SbSBr (space group C2/m), neutral Br vacancy, 36-atom cell, from the pure elements by HSE06+D3(BJ) (remark: doubtful: it includes the strain energy of another functional's geometry) => formation enthalpy 2.8 eV
WMoS3Te (space group R3m), neutral Mo interstitial, 24-atom cell, from the pure elements by DFT-r2SCAN (remark: doubtful: it includes the strain energy of another functional's geometry) => formation enthalpy 3.5 eV
VTiCN (space group R3m), neutral C interstitial, 32-atom cell, from the pure elements by DFT-HSE06 (remark: doubtful: it includes the strain energy of another functional's geometry) => formation enthalpy 3.4 eV
CaMg4Rh (space group Pmma, orthorhombic), neutral Ca_Rh, 48-atom host supercell, chemical potentials taken from the elemental phases by DFT-PBEsol => formation enthalpy 2.8 eV